Computed values

We ran GGA-PBEsol on Cd substituting for In in Rh2InSi (P4/mmm) (1 in 8) and found that its density of states within about 0.4 eV of the Fermi level is 0.320 states/eV per atom. When an indium dopant on a bismuth site (site 1 of 2) in Bi4SnLa8Te3 (#166) (1 of 8 replaced) is calculated with r²SCAN, the density of states within about 0.4 eV of the Fermi level is 0.371 states/eV per atom. We ran HISS on a (001)-oriented surface of Ag8Pt (#139) (film thickness 8.0 Å) (remark: doubtful: it includes the strain energy of another functional's geometry) and found that its surface energy is 0.99 J/m². We ran GGA-PBEsol on PbSbO2I (#11) (remark: doubtful) and found that its mean electron effective mass is 0.63 electron masses.